Al [Fm-3m], free-standing 0.69 nm thick (111) film, 3 atomic layers, with 7.3 F atoms/nm² adsorbed in an ordered layer on the top face, 300 K, current along [1-21]
functional: PBEsol on rescaled r²SCAN geometries
remark: not checked against measurements; partly reconstructed from the ideal cut
ballistic conductance per unit width for a Fermi level shift of -0.2 eV: 12.6 G₀/nm
ballistic conductance per unit width for a Fermi level shift of -0.1 eV: 13.1 G₀/nm
ballistic conductance per unit width for a Fermi level shift of +0.1 eV: 14.1 G₀/nm
ballistic conductance per unit width for a Fermi level shift of +0.2 eV: 14.4 G₀/nm

wurtzite-phase Al0.67Sc0.33N (0001) layer between two grounded Ti-terminated TiN (111) contacts, 8 cation planes thick, ordered alloy with zigzag chains of the rarer cation, rock-salt TiN strained to fit the film, abrupt single-domain model, with 2/3 N added for each outermost cation at its top interface, polarized away from the top interface
functional: r²SCAN+rVV10
remark: not checked against measurements; the electrode is strained by up to 5.6%; an electrode reconstructed
out-of-plane polarization change ΔPz from the layered hexagonal phase to the film-center structure at zero field: 106.9 μC/cm2
electric displacement field at the center of the film: 106.4 μC/cm2
out-of-plane strain at the film center relative to bulk with the same in-plane lattice parameters: 0.1 %

Al+Ta co-substituted ZrO2 with the tetragonal P42/nmc structure (cation-site fractions: 6.25% Al, 6.25% Ta), epitaxially strained to the (001) plane of the polar phase at 0% biaxial strain, in its own lowest-energy orientation, single Zr28Al2Ta2O64 SQS
functional: LDA
remark: not checked against measurements; the tetragonal cell is distorted, and is tetragonal only on average
one third of the trace of the optical dielectric tensor: 5.43

an O vacancy near the interface of amorphous HfO2 on amorphous SiO2 (model 2), 1.2 Å into the amorphous SiO2 from interface 1, total charge 0, reaction: Si-Si + a free H atom → Si• + H-Si, or a bridge of H
functional: HSE06
remark: one path at one site in one model; not checked against measurements
energy of the initial state relative to the neutral site alone and a free H atom: 0.01 eV
energy of the transition state relative to the neutral site alone and a free H atom: 0.13 eV
energy of the final state relative to the neutral site alone and a free H atom: -0.54 eV

SiO2/Si0.75Ge0.25(001) strained to Si, Si atom (bonded to 3 O at 1.64 to 1.66 Å and 1 Si at 2.51 Å; 1.3 Å from the defect's centre; 3.7 Å into the amorphous SiO2 from the interface) at an O vacancy (charge 0; 4.5 Å into the amorphous SiO2 from the interface) in a stack
functional: r²SCAN ΔSCF on HSE06 geometries
remark: atoms' shifts narrowly missed their lab check; one small model of the interface; the alloy is an ordered stand-in; the frozen core made Si's shifts 12% too large in test molecules
defect-induced shift in the Si 2p binding energy of the same atom: -0.62 eV

InGaZnO4 [P2/m], Sn on In's site next to a vacancy of Zn, Ga and Zn ordered in rows, charge 0, spin 1/2, on the In site with 6 O at a mean 2.19 Å, about C1 symmetry, nucleus: In with 6 O at 2.13 to 2.24 Å, 3.3 Å from the atom with the most spin
functional: HSE06
remark: this charge is never the stable one; the isotropic part lacks core polarization
¹¹⁵In hyperfine A-tensor eigenvalue with the smallest absolute value: -6.31 MHz
A(¹¹⁵In) principal value (second largest in magnitude): -6.60 MHz
largest-magnitude principal component of the indium-115 hyperfine interaction: -6.77 MHz

pseudomorphic Rh/Au(111), 3-layer film
functional: r²SCAN+rVV10
WF: 4.76 eV
d_min between first-ML atoms and substrate Au: 2.81 Å
atoms-in-molecules (AIM) charge per atom of the first layer: 0.05 e
magnitude of the Hirshfeld spin moment per top-layer atom: 1.34 μB
top-layer d-band center, εd − EF: -1.62 eV

an extra Cu atom in porous organosilicate glass (SiCOH) with two methyl groups to three Si, charge +1, mean over cells
functional: r2SCAN
remark: not checked against measurements; the glass is a bond-switching model
effective migration barrier over 10 Å, measured from the lowest site: 0.88 eV

SiC [P63mc], double Shockley stacking fault (6,2) on (0001), 4H polytype, Zhdanov numbers counted towards the Si face, under 2% tensile biaxial strain in the plane
functional: LDA on r²SCAN geometries
−eΔφ across the fault, going toward the cation face (φ = electrostatic potential): -0.291 eV

glassy Zr2Al2O7, reaction Zr-O + H2O → Zr-OH + H-O of one molecule with one Zr-O bond, bond selected as typical, Zr–O distance 2.06 Å, first shell of 8 O for the attacked Zr and 3 Zr for the leaving O, Zr–O–Zr angles involving the bond 111°, 121°
functional: r²SCAN+rVV10
remark: a learned potential made the glass; other bonds change too; the highest of 2 saddles; rough, as the saddle's unstable mode wasn't resolved; the attacked bond doesn't fully break; a higher saddle may lie on the way
zero-point energy (ZPE) contribution to the transition state energy, referenced to the isolated molecule and the empty glass: 0.11 eV

Li and Sc co-doped wurtzite ZnO (4.17% and 4.17% of cation sites, respectively), zero stress, single Zn44Li2Sc2O48 SQS, monodomain state
functional: LDA
remark: not checked against measurements
piezoelectric stress constant e33: 1.37 C/m2
piezoelectric stress constant e31: -0.67 C/m2
piezoelectric stress constant e15: -0.51 C/m2
piezoelectric modulus e31,f of a laterally clamped film: -1.42 C/m2

wurtzite gallium mononitride, H_i-Va_Ga complex, charge -2, Cs symmetry, local vibrational mode: the 3rd highest of 4, a bend or wag of H across its bond to N
functional: r2SCAN
ν_harm(¹⁵N) − ν_harm(¹⁴N) for substitution of one N at a distance of 1.03 Å from the defect H: -2.9 cm^-1